crystal & symmetry & functional & max. atomic spin moment m_s [μ_B] \\
\hline
RhMnCl6 & C2 & DFT-LDA & 3.549 \\